First-principles data

Calculations on the removal of one surface atom as Ru(g) on initially bare Ru(10-10), after adsorbing 17.4 S per nm² (0.92 nm² cell) with rev-vdW-DF2//r2SCAN+rVV10 (remark: not checked against measurements; a rebuilt layer, which a real surface needn't reach; an upper bound; r2SCAN+rVV10's magnetism here may be an artefact) yield a minimum removal energy over the sites sampled, any ligands coming from the surface of 7.41 eV.
With rev-vdW-DF2//r2SCAN+rVV10, we obtain for the removal of one surface atom as SiF3(g) on initially bare 4H-SiC(11-20), after adsorbing 11.2 HF per nm² (1.07 nm² cell) (remark: not checked against measurements; a rebuilt layer, which a real surface needn't reach; an upper bound) a minimum removal energy over the sites sampled, any ligands coming from the surface of 4.16 eV.
With r2SCAN+rVV10, we obtain for the removal of one surface atom as SiBr4(g) on Br adsorbed on clean Si(111)-2×2 (adatom and rest-atom structure), 11.7 atoms/nm² (1.53 nm² cell) (remark: not checked against measurements; a rebuilt layer, which a real surface needn't reach; an upper bound; this coverage is unstable against its neighbours, or a lower structure was missed) a minimum removal energy over the sites sampled, any ligands coming from the surface of 0.80 eV.
With rev-vdW-DF2//r2SCAN+rVV10, we obtain for the removal of one surface atom as NbF3(g) on initially bare Nb(110), after adsorbing 3.3 F per nm² (0.92 nm² cell) (remark: not checked against measurements; an upper bound) a minimum removal energy over the sites sampled, any ligands coming from the surface of 7.10 eV.
With r2SCAN+rVV10, we obtain for the removal of one surface atom as GaBr(g) on initially clean GaAs(110) with 2.2 adsorbed HBr molecules per nm² (1.35 nm² cell) (remark: not checked against measurements; an upper bound) a minimum removal energy over the sites sampled, any ligands coming from the surface of 3.03 eV.
With r2SCAN+rVV10, we obtain for the removal of one surface atom as H2O(g) on hydroxylated bixbyite Y2O3(111) (3.1 bridging OH/nm²) after adsorption of 2.1 HCl/nm² (1.94 nm² cell) (remark: not checked against measurements; a rebuilt layer, which a real surface needn't reach; an upper bound) a minimum removal energy over the sites sampled, any ligands coming from the surface of 2.17 eV.
Calculations on the removal of one surface atom as RhF3(g) on F adsorbed on clean Rh(100), coverage 20.9 nm⁻² (1.15 nm² cell) with RPBE//r2SCAN+rVV10 (remark: not checked against measurements; a rebuilt layer, which a real surface needn't reach; an upper bound; its electronic state is in doubt; r2SCAN+rVV10's magnetism here may be an artefact) yield a minimum removal energy over the sites sampled, any ligands coming from the surface of 1.99 eV.
Calculations on the removal of one surface atom as GeS(g) on initially bare Ge(100), with buckled dimers (p(2×2)), after adsorbing 3.1 S per nm² (1.28 nm² cell) with r2SCAN+rVV10 (remark: not checked against measurements; a rebuilt layer, which a real surface needn't reach; an upper bound) yield a minimum removal energy over the sites sampled, any ligands coming from the surface of 3.01 eV.
With r2SCAN+rVV10, we obtain for the removal of one surface atom as HfF4(g) on fluorinated monoclinic HfO2(001), with 7.6 bridging F per nm², after replacing 1.9 O per nm² by 2 F each (1.05 nm² cell) (remark: not checked against measurements; a rebuilt layer, which a real surface needn't reach; an upper bound; the starting surface has a lower form) a minimum removal energy over the sites sampled, any ligands coming from the surface of 5.33 eV.
Calculations on the removal of one surface atom as AgBr(g) on Br adsorbed on clean Ag(111), coverage 13.9 nm⁻² (0.86 nm² cell) with rev-vdW-DF2//r2SCAN+rVV10 (remark: not checked against measurements; a rebuilt layer, which a real surface needn't reach; an upper bound) yield a minimum removal energy over the sites sampled, any ligands coming from the surface of 2.14 eV.
With rev-vdW-DF2//r2SCAN+rVV10, we obtain for the removal of one surface atom as AlF3(g) on AlN(10-10) with 8.6 × 10¹⁴ HF cm⁻² adsorbed, terminated by one F on each top Al and one H on each top N (0.93 nm² cell) (remark: not checked against measurements; a rebuilt layer, which a real surface needn't reach; an upper bound) a minimum removal energy over the sites sampled, any ligands coming from the surface of 2.70 eV.
Calculations on the removal of one surface atom as WO2Cl2(g) on W(110) + 0.5 ML O (2×1, 3-fold hollow) + 14.2 Cl(ads) per nm² (1.13 nm² cell) with RPBE//r2SCAN+rVV10 (remark: not checked against measurements; a rebuilt layer, which a real surface needn't reach; an upper bound) yield a minimum removal energy over the sites sampled, any ligands coming from the surface of -0.70 eV.
With r2SCAN+rVV10, we obtain for the removal of one surface atom as SnBr4(g) on initially clean rutile SnO2(110) with 4.7 adsorbed HBr molecules per nm² (1.29 nm² cell) (remark: not checked against measurements; an upper bound; sensitive to the slab's thickness) a minimum removal energy over the sites sampled, any ligands coming from the surface of 5.62 eV.
Calculations on the removal of one surface atom as Au(g) on Cl adsorbed on clean Au(100), coverage 0.7 nm⁻² (1.34 nm² cell) with r2SCAN+rVV10 (remark: not checked against measurements; an upper bound) yield a minimum removal energy over the sites sampled, any ligands coming from the surface of 4.23 eV.
With RPBE//r2SCAN+rVV10, we obtain for the removal of one surface atom as Co(g) on initially bare Co(0001), after adsorbing 1.6 Cl per nm² (0.63 nm² cell) (remark: not checked against measurements; an upper bound) a minimum removal energy over the sites sampled, any ligands coming from the surface of 5.35 eV.
Calculations on the removal of one surface atom as AlI2(g) on initially bare Al(100), after adsorbing 9.4 I per nm² (1.27 nm² cell) with RPBE//r2SCAN+rVV10 (remark: not checked against measurements; a rebuilt layer, which a real surface needn't reach; an upper bound) yield a minimum removal energy over the sites sampled, any ligands coming from the surface of 1.17 eV.
With rev-vdW-DF2//r2SCAN+rVV10, we obtain for the removal of one surface atom as CCl4(g) on diamond(111), with one H on each top C atom, after replacing 4.6 H per nm² by Cl (0.88 nm² cell) (remark: not checked against measurements; an upper bound) a minimum removal energy over the sites sampled, any ligands coming from the surface of 11.77 eV.
With rev-vdW-DF2//r2SCAN+rVV10, we obtain for the removal of one surface atom as Zr(g) on initially bare ZrN(100), after adsorbing 28.6 H per nm² (0.84 nm² cell) (remark: not checked against measurements; a rebuilt layer, which a real surface needn't reach; an upper bound) a minimum removal energy over the sites sampled, any ligands coming from the surface of 10.34 eV.
With r2SCAN+rVV10, we obtain for the removal of one surface atom as Pd(g) on initially bare Pd(111), after adsorbing 3.8 O per nm² (0.79 nm² cell) (remark: not checked against measurements; an upper bound; its electronic state is in doubt; r2SCAN+rVV10's magnetism here may be an artefact) a minimum removal energy over the sites sampled, any ligands coming from the surface of 5.75 eV.
Calculations on the removal of one surface atom as GaF3(g) on GaN(0001) with 3 F per 4 outermost Ga atoms, after adsorbing 3.8 HF per nm² (1.05 nm² cell) with r2SCAN+rVV10 (remark: not checked against measurements; a rebuilt layer, which a real surface needn't reach; an upper bound; the polar slab has an unscreened field) yield a minimum removal energy over the sites sampled, any ligands coming from the surface of 4.72 eV.